Calculated properties

## CF$_2$CCHCCF adsorbed on the Al-terminated θ-CuAl$_2$(001) surface
rev-vdW-DF2 results
shortest bond from adsorbate C to surface Al: 1.99 Å
longest F-C bond length within the adsorbate: 1.41 Å
longest C-C bond length within the adsorbate: 1.51 Å
C-H bond length within the adsorbate: 1.10 Å

## CH$_2$NH adsorbate on the Al/Sc-terminated Al$_3$Sc(111) facet
rev-vdW-DF2 results
shortest bond from adsorbate C to surface Al: 2.14 Å
shortest bond from adsorbate C to surface Sc: 2.39 Å
shortest bond from adsorbate N to surface Al: 1.92 Å
shortest bond from adsorbate N to surface Sc: 2.20 Å
longest C-H bond length within the adsorbate: 1.11 Å
C-N bond length within the adsorbate: 1.47 Å

## CH$_3$CH$_2$CH$_2$C on Al-terminated RuAl(100)
rev-vdW-DF2 results
shortest bond from adsorbate C to surface Al: 1.96 Å
shortest bond from adsorbate C to surface Ru: 2.45 Å
longest C-C bond length within the adsorbate: 1.54 Å